Calculated properties

orthorhombic Sc2YN3 (Cmcm, No. 63) / DFT (r2SCAN) (remark: without LO-TO splitting) / highest zone-center phonon 595 cm⁻¹